Computed values

Calculations on Al4PAs2Sb in Pmm2 (+2.4% uniaxial strain along [100], other dimensions held) with PBEsol yield a theoretical band gap of 0.73 eV.